Simulation summary

* magnesium indium zirconium nitride MgIn₂ZrN₄ (I-42m): r2SCAN+D3(BJ)-ATM (remark: without LO-TO splitting) maximum zone-center phonon frequency (no LO-TO splitting) 694 cm-1
* TaRh2B4 (Immm): PET-OMat-S (machine-learned potential) heat of formation -0.49 eV atom⁻¹
* YbCd2Sb2 (P-3m1): HSE heat of formation -0.56 eV atom⁻¹
* GeSSe (P-3m1): rVV10 lowest Γ-point phonon frequency excluding acoustic modes (imaginary reported as negative) 26.40 cm-1